Simulation summary

CsCuMg₂Te₃ [Ama2, no. 40] by r2SCAN+rVV10 => formation energy -0.8 eV/atom
Ta₃Te₂ [I4/mmm, no. 139] by r2SCAN+rVV10 => formation energy -0.3 eV/atom
ice VIII (H2O) [I41/amd] by rev-vdW-DF2 => formation energy -1.0 eV/atom; vs measured: H2O (ice I (hexagonal), P63/mmc): formation enthalpy -292.72 kJ/mol (273 K)
SbOCl [Pnma] by r2SCAN+rVV10 => formation energy -1.3 eV/atom; vs measured: SbOCl (P21/c): formation enthalpy -91 kcal/mol (298 K)
SrIr₃Ge₂ [P6/mmm, no. 191] by r2SCAN => formation energy -0.6 eV/atom
antimony oxybromide [P4/nmm, no. 129] by vdW-DF3-opt2 => formation energy -1.1 eV/atom
Sc₃ReC₄ [Immm, no. 71] by PBE => formation energy -0.4 eV/atom
niobium oxyphosphate [P2/m, no. 10] by r2SCAN => formation energy -2.6 eV/atom